Calculated properties

* N on O's site in amorphous InGaZnO4 (cooled at 270 K/ps), Fermi level at the conduction band minimum, against ½N2 and ½O2: HISS (remark: a learned potential made the glass; not checked against measurements, and a related check on crystals missed) standard deviation over sites of the formation energy (charge +1) 0.53 eV, standard deviation over sites of the formation energy (charge -1) 0.35 eV
* O vacancy in amorphous In–Ga–Zn–O with a cation ratio In:Ga:Zn of 2:3:1, EF − E_CBM = 0, Δμ = 0 with respect to ½O2: HSE06 (relaxed in HSE06) (remark: a learned potential made the glass; not checked against measurements) standard deviation over sites of the formation energy (charge +2) 0.77 eV
* O vacancy in amorphous In–Ga–Zn–O with a cation ratio In:Ga:Zn of 1:1:2, EF − E_CBM = 0, Δμ = 0 with respect to ½O2: DD-PBE0 (remark: a learned potential made the glass; not checked against measurements; some of its traps are shallow in r2SCAN, and may ionise in a larger cell) standard deviation over sites of the formation energy (charge 0) 0.42 eV
* interstitial H in amorphous In-Zn oxide (In:Zn = 1:3), Fermi level at the conduction band minimum, against ½H2: HSE06 (relaxed in HSE06) (remark: a learned potential made the glass; not checked against measurements; some of its traps are shallow in r2SCAN, and may ionise in a larger cell) standard deviation over sites of the formation energy (charge -1) 0.38 eV, standard deviation over sites of the formation energy (charge -1, counting only the hydride at -1) 0.22 eV
* substitutional chlorine impurity (Cl_O) in an amorphous oxide of In and Zn in the atomic ratio 5:1, Fermi level at the conduction-band minimum, relative to ½Cl2 and ½O2: HSE06 (relaxed in HSE06) (remark: a learned potential made the glass; not checked against measurements; the sites that gave a value needn't be typical; some sites trap no further electrons; some of its traps are shallow in r2SCAN, and may ionise in a larger cell) standard deviation over sites of the formation energy (charge -1) 0.54 eV
* F_i in a-In-Zn-O (In:Zn = 2:1), EF − E_CBM = 0, Δμ = 0 with respect to ½F2: HISS (remark: a learned potential made the glass; not checked against measurements) standard deviation over sites of the formation energy (charge -1) 0.30 eV
* H_O in a-GaZnO (Ga:Zn = 1:5), Fermi level at the conduction-band minimum, relative to ½O2 and ½H2: HSE06 (relaxed in HSE06) (remark: a learned potential made the glass; not checked against measurements) standard deviation over sites of the formation energy (charge +1) 0.43 eV
* O interstitial in amorphous In2O3, EF − E_CBM = 0, Δμ = 0 with respect to ½O2: HISS (remark: a learned potential made the glass; not checked against measurements, and a related check on crystals missed) standard deviation over sites of the formation energy (charge 0) 0.29 eV, standard deviation over sites of the formation energy (charge -2) 0.59 eV
* an O vacancy holding one H in amorphous Ga-Zn oxide (Ga:Zn = 5:1), Fermi level at the conduction band minimum, against ½O2 and ½H2: HSE06 (remark: a learned potential made the glass; not checked against measurements) standard deviation over sites of the formation energy (charge +1) 0.41 eV, standard deviation over sites of the formation energy (charge -1) 0.42 eV
* substitutional chlorine impurity (Cl_O) in an amorphous oxide of In and Ga in the atomic ratio 2:1, Fermi level at the conduction-band minimum, relative to ½Cl2 and ½O2: HISS (remark: a learned potential made the glass; not checked against measurements; some sites trap no further electrons; some of its traps are shallow in r2SCAN, and may ionise in a larger cell) standard deviation over sites of the formation energy (charge -1) 0.69 eV
* V_O filled by two H in amorphous In-Ga-Zn-O, In:Ga:Zn = 4:1:1, Fermi level at the conduction-band minimum, relative to ½O2 and ½H2: r2SCAN (remark: a learned potential made the glass; not checked against measurements) standard deviation over sites of the formation energy (charge +2) 0.29 eV, standard deviation over sites of the formation energy (charge 0) 0.41 eV
* H_O in a-InGaO (In:Ga = 3:1), Fermi level at the conduction-band minimum, relative to ½O2 and ½H2: HSE06 (relaxed in HSE06) (remark: a learned potential made the glass; not checked against measurements) standard deviation over sites of the formation energy (charge +1) 0.38 eV